{"formula": "(110)-oriented orthorhombic MgZr3Pt2PdAl2 surface", "sg": "Amm2, orthorhombic", "case": "5.2 Å slab", "xc": "r2SCAN+SOC", "density of states within about 0.2 eV of the Fermi level [states/eV per atom]": 0.720}